Computed values

hybrid DFT (HSE06) gives a (101) slab of Ga2Mo2Hf (P4/mbm, #127) (t_film = 10.6 Å) a computed band gap of 0.00 eV.
r2SCAN+D3(BJ) gives Zn_{Ag} in AgNCO (Cmcm, #63) (x_Zn = 8.33%) a lattice constant a of 3.525 Å, a lattice constant b of 10.80 Å, a lattice constant c of 6.027 Å, a mean distance from the doped site to its 2 nearest neighbours of 1.987 Å and a change in volume per atom of -2.432 %.
DFT (PBEsol) predicts that CoIrTiGe (I-4m2, #119) (remark: without LO-TO splitting) has a top optical phonon of 294 cm-1.
r2SCAN+D3(BJ)-ATM predicts that V_{Te}^0 (site 6 of 6) in Zn3Cd2MgTe6 (Pmm2, #25) (periodic cell with 24 atoms) has a computed widest gap near the Fermi level of 1.361 eV and a computed gap between filled and empty levels of 1.361 eV.
r2SCAN+D3(BJ) gives H_{O} (site 5 of 5) in monoclinic yttrium oxide (1 out of 18) (remark: doubtful: it includes the strain energy of another functional's geometry) a substitution energy of 6.37 eV.
r2SCAN+rVV10 predicts that Rh_{Co} in GaCoSc2 (P4/mmm, #123) (1 out of 8) (remark: doubtful: it includes the strain energy of another functional's geometry) has a substitution energy of -1.30 eV.
sX-LDA predicts that a (010) slab of AlGaBAs3 (Cm, #8) (t_film = 9.4 Å) has a computed smallest direct gap of 1.407 eV.
DFT (r2SCAN) predicts that the (100) surface of Sc4AsTe3 (I4/mmm) (8.5 Å film) has a work function of 3.18 eV.